DFT results

[PBEsol] Pb3GeS4 (R-3m): lowest optical phonon frequency at Γ (imaginary shown as negative) = -53.96 1/cm